First-principles data

Formula & Functional & Remark & Reaction enthalpy at 298 K [kJ/mol] & Reaction entropy at 298 K and 1 bar [J/(mol K)] \\
\hline
the gas-phase reaction Al(N(CH3)2)2(CH3) → Al(N(CH3)2)(CH3N)(CH3) + CH3 & PBE0-D3(BJ) & not checked against measurements & 350.1 & 191 \\